When Co replacing Ru at the Σ7 (321) symmetric tilt boundary about [-111] in CsCl-type RuAl (Ru substitutional site, 1.4 Å off the boundary plane, 1 solute/1.00 nm²) is calculated with r²SCAN (remark: not checked against measurements), the ΔE_seg from a substitutional site in bulk RuAl (negative = attractive) is -0.15 eV.